Computed values

Compound	Symmetry	Functional	Result
F11Mn6O	#38	r2SCAN+U	O local moment -0.15 μ_B
Sr2Cu(SeO3)3	P-1	DFT-r2SCAN	m*_DOS (electrons) 21 m₀; effective density of states for electrons at T = 300 K 2.5e+21 per cm³; spacing of the two lowest conduction bands in the spin channel of the CBM 0.00 eV; hole effective mass mp* 32 m₀; density of states effective mass of holes 9.8 m₀; effective DOS Nv (T = 300 K) 7.7e+20 per cm³